{"compound": "wurtzite Al0.67Sc0.33N (0001) film on a Pt(111) bottom contact and under a W(110) top contact, electrodes shorted", "system": "8 cation planes thick, ordered alloy with zigzag chains of the rarer cation, fcc Pt and bcc W strained to fit the film, abrupt single-domain model, polarized toward the top interface, at the interface that the polarization points away from", "method": "r2SCAN+rVV10", "remark": "not checked against measurements; an electrode reconstructed", "areal density of contacts between nitrogen in the film and platinum in the electrode [per nm²]": 10.9, "shortest distance from a film nitrogen atom to an electrode platinum atom [Å]": 2.09, "mean interfacial bond length between film N and electrode Pt [Å]": 2.13, "areal density of contacts between scandium in the film and platinum in the electrode [per nm²]": 14.5, "shortest distance from a film scandium atom to an electrode platinum atom [Å]": 2.65, "mean interfacial bond length between film Sc and electrode Pt [Å]": 3.31}